crystal & space group & theory & result \\
\hline
Cs2KP7 & Cm & DD-RSH-CAM with spin-orbit coupling & calculated DD-RSH-CAM minimum direct gap minus fundamental gap 0.14 eV \\
BaSi6ON8 & Imm2, no. 44 & r²SCAN & formation energy from the elements -1.54 eV/atom \\
NbTi & Pm-3m, no. 221 & GGA-PBE & crystal density 6.70 g/cm^3; decomposition energy ΔE_d (compound minus competing phases) 81 meV/atom; crystal binding energy relative to isolated atoms 6.05 eV/atom; D(E_F) 2.16 per eV per atom \\
SrPbVI6 & R3 & GGA-PBE & total magnetic moment per atom 0.33 Bohr magnetons per atom \\